First-principles data

formula  symmetry  method  remark  result
ThPt2  I4/mmm  DFT-r2SCAN  -  median-to-maximum ratio of the plasma frequencies along the three principal axes 1
Li15Cu8Al6  R-3m  DFT-r2SCAN  -  median-to-maximum ratio of the plasma frequencies along the three principal axes 1; color coordinate difference a* − b* -21
LiMg2O2  R-3m  r2SCAN+rVV10  -  median-to-maximum ratio of the plasma frequencies along the three principal axes 1
Zr3NbC2N2  R-3m  DFT-r2SCAN  -  median-to-maximum ratio of the plasma frequencies along the three principal axes 1
Hg4TaCl6  P-31m  r2SCAN+rVV10  -  median-to-maximum ratio of the plasma frequencies along the three principal axes 1
LiMg4Au5Ge5  I-4  DFT-r2SCAN  -  median-to-maximum ratio of the plasma frequencies along the three principal axes 1
BiSn2Te2  I4/mmm  DFT-r2SCAN  only rough, in a semimetal  median-to-maximum ratio of the plasma frequencies along the three principal axes 0.98
NaAu  Pm-3m  DFT-r2SCAN  -  median-to-maximum ratio of the plasma frequencies along the three principal axes 1
Sc3Ti2N5  R-3m  DFT-r2SCAN  -  median-to-maximum ratio of the plasma frequencies along the three principal axes 1; ⟨ε2^inter⟩ (λ = 800–2500 nm) 10.4; ⟨σ_abs⟩/V over the 700–1350 nm band for a small sphere in H₂O 21.5 μm² per μm³; ⟨σ_abs⟩/V over the 400–700 nm band for a small sphere in H₂O 15.9 μm² per μm³
K2CaHg  Pbcm  r2SCAN+rVV10  -  median-to-maximum ratio of the plasma frequencies along the three principal axes 0.98
Rb4HgC16  P-3m1  DFT-r2SCAN  -  median-to-maximum ratio of the plasma frequencies along the three principal axes 1; color coordinate difference a* − b* 2
AlB2-type YB2  P6/mmm  r2SCAN+rVV10  -  median-to-maximum ratio of the plasma frequencies along the three principal axes 1
BaHgSn  P6_3/mmc  r2SCAN+rVV10  only rough, in a semimetal  median-to-maximum ratio of the plasma frequencies along the three principal axes 1